Crystal, Symmetry, Theory, Result
hexagonal ZrSeTe, "P63mc, No. 186", rev-vdW-DF2, enthalpy of formation -1.09 eV atom⁻¹
trigonal Ge2Sc2Te5, "P3m1, No. 156", vdW-DF-cx, DOS near EF (about ±0.4 eV) 0.247 states/eV per atom; energy difference ΔE with respect to the P-3m1 arrangement having 29% dissimilar-atom pairs 6.488 meV atom⁻¹